Ir(111)-(2×2) with 0.25 ML of O in fcc sites, S atom (bonded to O and 2 Cl, and to Ir of the surface) of intact adsorbed SOCl2, coverage 0.98 per nm²
functional: PBEsol ΔSCF on r2SCAN+rVV10 geometries
remark: not checked against measurements; at best metastable, as a reacted form is lower
E<sub>B</sub>(S 2p3/2) + φ(adsorbate-free surface) − E<sub>B</sub>(S 2p3/2 of gaseous SOCl<sub>2</sub>, site bonded to O and 2 Cl): -2.82 eV

hydroxylated m-HfO<sub>2</sub>(-111) with 2.3 terminal OH, 2.3 bridging OH and 2.3 H<sub>2</sub>O per nm², S atom (bonded to H and C, and to Hf of the surface) of intact adsorbed EtSH, coverage 0.76 per nm²
functional: PBEsol ΔSCF on r2SCAN+rVV10 geometries
remark: not checked against measurements
S 2p3/2 core-level shift (CLS) referenced to S bonded to H and C in gas-phase C2H5SH: -0.54 eV

hydroxyl-covered monoclinic ZrO<sub>2</sub>(-111) with a bridging OH density of 4.5 × 10¹⁴ cm⁻², S atom (bonded to 3 O and C) of intact adsorbed MeSO3H, coverage 0.75 per nm²
functional: PBEsol ΔSCF on r2SCAN+rVV10 geometries
remark: not checked against measurements; at best metastable, as a reacted form is lower; a bond of the surface opens
S 2p3/2 core-level shift relative to S bonded to 3 O and C in gas-phase MeSO3H: -1.35 eV

cubic (zinc-blende) ZnS(110) with a 1:1 H<sub>2</sub>S:top-layer Zn ratio, one third of the H<sub>2</sub>S split to SH + H, S atom (in C2H6S; bonded to H and C, and to Zn of the surface; donating an H bond to S) of reacted EtSH (bonded to the surface, from which H2S came loose), coverage 0.82 per nm²
functional: PBEsol ΔSCF on r2SCAN+rVV10 geometries
remark: not checked against measurements; the surface is metastable, as it has a lower form; other products may be lower
S 2p3/2 core-level shift (CLS) referenced to S bonded to H and C in gas-phase C2H5SH: -0.97 eV